Mg₆LaSc (P4/mmm) by r2SCAN => lattice constant a 5.163 Å, c-axis lattice parameter 7.362 Å, density ρ 2.790 g/cc, nearest-neighbor distance averaged over all atoms 3.132 Å
BaSI (C2/m) by HSE06 => lattice constant a 8.087 Å, lattice constant b 6.269 Å, c-axis lattice parameter 8.894 Å, density ρ 4.376 g/cc, nearest-neighbor distance averaged over all atoms 2.907 Å, average S nearest-neighbor distance 2.098 Å
Nb₂W (C2/m) by PBEsol => lattice constant a 4.542 Å, lattice constant b 4.550 Å, c-axis lattice parameter 5.372 Å, density ρ 12.19 g/cc, nearest-neighbor distance averaged over all atoms 2.766 Å, mean W–neighbor distance (8 nearest neighbors) 2.772 Å
K2TeCl4 (I4/mmm) by HSE06 => lattice constant a 7.417 Å, c-axis lattice parameter 8.333 Å, density ρ 2.518 g/cc, nearest-neighbor distance averaged over all atoms 2.810 Å
In₂SnS (I-42d), +1.5% uniaxial strain along [110] by r2SCAN => lattice constant a 6.281 Å, c-axis lattice parameter 12.68 Å, density ρ 5.053 g/cc, nearest-neighbor distance averaged over all atoms 2.696 Å, smallest first-neighbour distance of sulfur 2.666 Å, maximum first-shell S–neighbour separation r_max 2.675 Å
Mo₂Cr₃Fe (R-3m), +3% uniaxial strain along [11-20] by r2SCAN => lattice constant a 4.688 Å, c-axis lattice parameter 11.79 Å, density ρ 8.787 g/cc, nearest-neighbor distance averaged over all atoms 2.483 Å, smallest first-neighbour distance of molybdenum 2.736 Å, maximum first-shell Mo–neighbour separation r_max 2.946 Å
cobalt carbodiimide (P6₃/mmc), -3% biaxial strain in the (0001) plane by r2SCAN => lattice constant a 2.898 Å, c-axis lattice parameter 9.277 Å, density ρ 4.869 g/cc, nearest-neighbor distance averaged over all atoms 1.423 Å, smallest first-neighbour distance of cobalt 1.996 Å, maximum first-shell Co–neighbour separation r_max 1.996 Å
Ca₂ZrO₄ (Pbam) by r2SCAN => lattice constant a 5.716 Å, lattice constant b 9.854 Å, c-axis lattice parameter 3.289 Å, density ρ 4.220 g/cc, nearest-neighbor distance averaged over all atoms 2.174 Å